First-principles data

Compound  Symmetry  System  Method  Remark  Result
GaAs  F4̄3m, No. 216  Te_As at the As core of the 30° Shockley partial dislocation, Burgers vector 1/6⟨112⟩, line along ⟨110⟩, glide plane (111), core structure: glide set, with its core atoms paired along the line, one defect per 16.0 Å of line  HSE06 on r2SCAN geometries  not checked against measurements  most stable charge state at the dislocation core with the Fermi level at mid-gap -1 e; equilibrium charge state q in the bulk for E_F = E_VBM + E_g/2 1 e
additional sodium atom in the amorphous InGaZnO₄ matrix  -  E_F = E_g/2 above the VBM  r2SCAN  not checked against measurements; a learned potential made the glass  ground-state charge state 1 e
additional ruthenium atom in the amorphous La₂Si₂O₇ matrix  -  E_F = E_g/2 above the VBM  PBEsol on r2SCAN geometries  not checked against measurements; a learned potential made the glass  ground-state charge state 2 e
one extra Rb atom in 7% F fluorosilicate glass (SiOF)  -  E_F = E_g/2 above the VBM  HSE06 on r2SCAN geometries  not checked against measurements; the glass is a bond-switching model  ground-state charge state 1 e
additional aluminum atom in the amorphous Zr₂Al₂O₇ matrix  -  E_F = E_g/2 above the VBM  HSE06 on r2SCAN geometries  not checked against measurements; a learned potential made the glass  ground-state charge state 3 e
densified a-SiO₂ with one extra Cu atom  -  E_F = E_g/2 above the VBM  DD-PBE0 on r2SCAN geometries  not checked against measurements; the glass is a bond-switching model  ground-state charge state 1 e
added Li atom in organosilicate glass (SiCOH), methyl-to-silicon ratio 2:3  -  E_F = E_g/2 above the VBM  DD-PBE0 on r2SCAN geometries  not checked against measurements; the glass is a bond-switching model  ground-state charge state 1 e
SiC  P63mc  O on C's site at the Si core of the basal 30° Shockley partial, 4H polytype, Burgers vector 1/3⟨1-100⟩, line along ⟨11-20⟩, glide plane (0001), core structure: glide set, with its core atoms paired along the line, one defect per 12.3 Å of line  HSE06 on r2SCAN geometries  not checked against measurements  most stable charge state at the dislocation core with the Fermi level at mid-gap 1 e; equilibrium charge state q in the bulk for E_F = E_VBM + E_g/2 2 e; (+2/+1) transition level above the bulk valence band maximum for the defect at the dislocation core 1.56 eV; (+1/0) transition level above the bulk valence band maximum for the defect at the dislocation core 1.64 eV; (+2/+1) transition level above the bulk valence band maximum for the defect in bulk material 2.12 eV; (+1/0) transition level above the bulk valence band maximum for the defect in bulk material 2.33 eV
an extra Cu atom in amorphous La2O3  -  Fermi level at mid-gap  DD-PBE0 on r2SCAN geometries  not checked against measurements; a learned potential made the glass  ground-state charge state 1 e
additional aluminum atom in the amorphous Si₂N₂O matrix  -  E_F = E_g/2 above the VBM  PBEsol on r2SCAN geometries  not checked against measurements; a learned potential made the glass; the guest binds to a flaw of the glass in some cells; this method may prefer other sites  ground-state charge state 1 e
additional sodium atom in the amorphous ZrO₂ matrix  -  E_F = E_g/2 above the VBM  r2SCAN+rVV10 on r2SCAN geometries  not checked against measurements; a learned potential made the glass  ground-state charge state 1 e
Ga interstitial in amorphous SiBCN with an H content of 8%  -  E_F = E_g/2 above the VBM  r2SCAN+rVV10 on r2SCAN geometries  not checked against measurements; the glass is a bond-switching model; the guest binds to a flaw of the glass in some cells  ground-state charge state 1 e
an extra Ba atom in organosilicate glass (SiCOH) with one methyl group to each Si  -  Fermi level at mid-gap  HSE06 on r2SCAN geometries  not checked against measurements; the glass is a bond-switching model  ground-state charge state 2 e
interstitial Al in a-C:H (36 at.% H)  -  E_F = E_g/2 above the VBM  PBEsol on r2SCAN geometries  not checked against measurements; the glass is a bond-switching model; no lower charge was tried; charge or spin leaves the guest in some cells; an electronic state is unsure  ground-state charge state 0.00 e
an extra Be atom in amorphous Si3N4  -  Fermi level at mid-gap  r2SCAN  not checked against measurements; a learned potential made the glass; no lower charge was tried; the guest binds to a flaw of the glass in some cells  ground-state charge state 0.00 e
additional silver atom in the amorphous SiO₂ matrix  -  E_F = E_g/2 above the VBM  PBEsol on r2SCAN geometries  not checked against measurements; a learned potential made the glass  ground-state charge state 1 e